Simulation summary

compound & symmetry & case & theory & remark & result \\
\hline
dissociation of adsorbed CH2C into CHC* and H* on Al-terminated ZrAl3(110) (D0₂₃ structure) & - & - & RPBE//rev-vdW-DF2 & not checked against measurements & surface reaction energy ΔE, each adsorbate in its own cell 0.60 eV \\
bixbyite indium sesquioxide & Ia-3, cubic & substitutional Bi on the In site (BiIn), +2 charge state on the C2 indium site, excluding phonon scattering by free carriers & HSE06 (partly with r2SCAN force constants) + T-matrix and Boltzmann transport & the same calculation in r2SCAN missed its lab check on dopants that give free carriers; the defect's scattering is probably a little low & phonon thermal conductivity at 300 K and a defect density of 1 × 10¹⁷ cm⁻³ 12.8 W/m·K; κ_lat(300 K) at a defect concentration of 1×10¹⁸ cm⁻³ 12.7 W/m·K; 300 K lattice thermal conductivity at a defect density of 1E19 cm-3 12.6 W/m·K; lattice contribution to the thermal conductivity at 300 K with 1 × 10²⁰ defects per cm³ 11.7 W/m·K; κ_lat(300 K) at a defect concentration of 1×10²¹ cm⁻³ 8.19 W/m·K \\
second intermediate in the aqueous cleavage of the Si-N bond of Si(OSiH3)2(NH2)-NHSiH3 (a cluster model of silicon oxynitride) by F⁻ with NH4⁺ & - & 3 further explicit waters, etchant at 1 mol/L, its parts already together, associative path; at this point: adduct & ωB97M-V/SMD//B3LYP-D4 & - & Wiberg bond order between the central Si and the leaving N 0.78; partial charge on the central Si from IAO population analysis 1.84 e; partial charge on the leaving nitrogen from intrinsic atomic orbital analysis -1.18 e; Wiberg bond order (WBO) of the new silicon–fluorine bond 0.55 \\
surface step Co(CH2CHCH2)(CO)3* + H* → Co(CO)3* + CH3CHCH2* on the Co/Si-terminated CoSi(100) surface at a preadsorbed H coverage of 15.4 nm⁻² & - & in-plane cell area 1.56 nm² & rev-vdW-DF2 & this method missed its lab check on clean surfaces' barriers; the clean surface's value is doubtful; the barrier may be too low, as DFT didn't follow the whole path; only an estimate, as no saddle converged; the clean surface's cell may differ in width; further bonds break past the saddle; it binds differently on the clean surface & ΔEa,app (covered − clean), with gas-phase reference states 1.53 eV \\
Si(111), with one H on each top Si atom, then modified (added HF: 5.2 per nm²) & - & recoil ejection of H from the surface, kick along the outward normal to the H atom, which has 1 H-Si bond to the surface and lies 1.44 Å below the highest atom, 1.15 nm² cell at 0 K, one trajectory after a recoil of 4.168 eV & r2SCAN molecular dynamics & - & restoring force on H at 68.38 fs 0.01 eV/Å \\
GaN (gallium mononitride) & - & substitutional Ge on the Ga site next to substitutional Fe on the Ga site (GeGa–FeGa), charge 0, spin 2, about C1 symmetry, nucleus: Fe with 4 N at 2.02 to 2.10 Å, part of the defect and with the most spin & HSE06 & transition-metal guests' couplings missed their lab check; the orbital term is left out, and may be large & isotropic component of the ⁵⁷Fe A tensor -14.1 MHz; anisotropic ⁵⁷Fe hyperfine coupling constant b (A∥ = a + 2b) 5.66 MHz \\
the gas-phase dissociative electron attachment e⁻ + Mg(EtCp)(NH2) → Mg(EtCp) + NH2⁻ & - & - & r2SCAN-D4//ωB97X-D3(BJ) & not checked against measurements & thermodynamic threshold energy at 0 K 2.82 eV \\
amorphous In-Zn oxide (In:Zn = 5:1) & - & O atom (bonded to 4 In; 2.30 Å from the defect) at an O vacancy (charge +2; the missing O was bonded to 3 In; nearest metals In at 2.3 Å, In at 2.5 Å, In at 3.0 Å, In at 3.6 Å and In at 3.7 Å) & r2SCAN & such values missed their lab check; a learned potential made the glass; includes a lasting rearrangement of the glass & C_Q(¹⁷O) 3.97 MHz; EFG asymmetry parameter η 0.46 \\
interstitial O in amorphous InGaZnO4 & - & at a site where it rests at charge 0 as a peroxide ion, with O bonded to Ga at 1.87 Å, Zn at 2.24 Å, and O bonded to Zn at 2.02 Å, Zn at 2.17 Å, In at 2.31 Å & HSE06 (relaxed in HSE06) & a learned potential made the glass; not checked against measurements, and a related check on crystals missed; one site in one model; includes a lasting rearrangement of the glass & (0/-) CTL below the CBM 0.70 eV; (0/2-) CTL above the VBM 1.70 eV; (0/-) CTL above the VBM 2.03 eV \\
a-In–Ga–Zn–O with cation ratio In:Ga:Zn = 1:1:2 & - & O atom (bonded to 1 In, 1 Ga and 1 Zn; 2.93 Å from the defect) at interstitial H (charge -1; as H on metal; nearest metals Ga at 1.7 Å, Zn at 2.2 Å, In at 2.2 Å, Zn at 2.8 Å and In at 3.1 Å) & LAK on r2SCAN geometries & such values missed their lab check; a learned potential made the glass; usually not the lowest form at this charge & C_Q(¹⁷O) 4.76 MHz \\
c-BN:C (F-43m) with C_N on 1.56% of N sites, 1.3×10²¹ cm⁻³ & - & periodic dopant array, charge state q = 0, cell fixed to the undoped r2SCAN lattice, local symmetry 3m, no SOC & HSE06 on r2SCAN geometries & not checked against measurements; another form is close in energy, and other methods may prefer it & shift of the valence band maximum on doping, referenced to the host atomic cores 0.078 eV; unfolded weight at the valence band edge Ev 85 %; fraction of the valence band edge state on carbon 5.2 %; VBM exchange splitting ΔEex (minority − majority) -0.096 eV; dopant-induced CB edge shift (host-core reference) 0.036 eV; Bloch character retained by the conduction band edge 100 % \\
acetylacetonate complex Co(acac)2 adsorbed at the Al/Co-terminated (110) face of CoAl & - & acac: acetylacetonate & detailed balance with unit sticking on optB88-vdW//rev-vdW-DF2 & the same calculation in rev-vdW-DF2 missed its lab check on binding energies; the program warned about an electronic state & log10(k_des/s⁻¹) at 200 °C -10.0; log10(k_des/s⁻¹) at 300 °C -4.2; log10(k_des/s⁻¹) at 400 °C -0.2 \\